Computed values

Formula  Symmetry  Functional  Remark  ΔE_mix vs. C2/c LiSbS2 and C2/c LiSbSe2 [meV atom⁻¹]
ordered LiSbSe1.5S0.5  P1, triclinic  GGA-PBEsol  doubtful: the cell and its end members may not have kept one structure  4.940
ordered LiSbSe0.5S1.5  P1, triclinic  WC  doubtful: it includes the strain energy of another functional's geometry  8.922